DFT results

AgCo<sub>5</sub>S<sub>8</sub> [F-43m, no. 216] | r2SCAN | first moment of the normalized silver partial phonon density of states: 118 cm-1 | first moment of the normalized cobalt partial phonon density of states: 226 cm-1 | first moment of the normalized sulfur partial phonon density of states: 294 cm-1
NaSrBO<sub>3</sub> [P2<sub>1</sub>/c, no. 14] | r2SCAN | first moment of the normalized sodium partial phonon density of states: 231 cm-1 | first moment of the normalized strontium partial phonon density of states: 130 cm-1 | first moment of the normalized boron partial phonon density of states: 909 cm-1 | first moment of the normalized oxygen partial phonon density of states: 445 cm-1